When orthorhombic Bi2InRb3 [Ibam] is calculated with r2SCAN+rVV10, the principal component of the electric field gradient at the indium site is 0.93 ×10²¹ V/m², the EFG asymmetry parameter η at the In site is 0.93, the In quadrupolar coupling constant C_Q (absolute value) is 17.4 MHz, the max. NQR freq. (In) is 2.68 MHz, the principal component of the electric field gradient at the bismuth site is -59.2 ×10²¹ V/m² and the EFG asymmetry parameter η at the Bi site is 0.15.
We ran r2SCAN+rVV10 on K2YbCdAs2 [P-4m2] and found that its principal component of the electric field gradient at the arsenic site is -16.5 ×10²¹ V/m², its EFG asymmetry parameter η at the As site is 0.82, its As quadrupolar coupling constant C_Q (absolute value) is 124 MHz and its max. NQR freq. (As) is 68.6 MHz.
We ran r2SCAN on monoclinic FePd3Pt2 [P21/m] and found that its principal component of the electric field gradient at the iron site is 2.15 ×10²¹ V/m² and its EFG asymmetry parameter η at the Fe site is 0.24.
We ran r2SCAN+rVV10 on tetragonal AgIn2NaS4 [I-4] and found that its principal component of the electric field gradient at the sulfur site is -10.0 ×10²¹ V/m², its EFG asymmetry parameter η at the S site is 0.59, its S quadrupolar coupling constant C_Q (absolute value) is 16.8 MHz and its max. NQR freq. (S) is 8.89 MHz.
When monoclinic NaO7V3 [C2] is calculated with r2SCAN+U, the principal component of the electric field gradient at the sodium site is 1.59 ×10²¹ V/m², the EFG asymmetry parameter η at the Na site is 0.54, the Na quadrupolar coupling constant C_Q (absolute value) is 4.01 MHz and the max. NQR freq. (Na) is 2.10 MHz.
When BaCuPaSe4 [P21/m] is calculated with r2SCAN+rVV10, the principal component of the electric field gradient at the barium site is -7.68 ×10²¹ V/m², the EFG asymmetry parameter η at the Ba site is 0.12, the Ba quadrupolar coupling constant C_Q (absolute value) is 43.8 MHz, the max. NQR freq. (Ba) is 22.0 MHz, the principal component of the electric field gradient at the copper site is 0.86 ×10²¹ V/m² and the EFG asymmetry parameter η at the Cu site is 0.20.
We ran r2SCAN on tetragonal Ba2FO3Y [P4/nmm] and found that its principal component of the electric field gradient at the yttrium site is 10.7 ×10²¹ V/m², its EFG asymmetry parameter η at the Y site is 0.00, its principal component of the electric field gradient at the fluorine site is -0.092 ×10²¹ V/m² and its EFG asymmetry parameter η at the F site is 0.00.
When tetragonal Fe2GdGeP [I4mm] is calculated with r2SCAN, the principal component of the electric field gradient at the gadolinium site is -7.54 ×10²¹ V/m², the EFG asymmetry parameter η at the Gd site is 0.35, the Gd quadrupolar coupling constant C_Q (absolute value) is 232 MHz, the max. NQR freq. (Gd) is 118 MHz, the principal component of the electric field gradient at the iron site is -1.09 ×10²¹ V/m² and the EFG asymmetry parameter η at the Fe site is 0.63.